At the r²SCAN-D4//ωB97X-D3(BJ) level, the gas-phase dissociation PhCN → Ph + CN (parent molecule: benzonitrile) (remark: not checked against measurements) shows a bond dissociation energy (BDE) at 0 K of 5.59 eV.
According to RPBE, F at the coincidence-lattice interface between Rh(111) and Si-terminated 3C-SiC(111) (one solute atom per 0.75 nm², matched at 4:3 surface cells, rotated by 30°, SiC strained by 0.7% and 0.7%) (remark: not checked against measurements; an idealized interface, with no sites tried inside the SiC) has a ΔE_seg for the most stable segregation site, bulk Rh substitutional reference (negative = attractive) of -2.17 eV.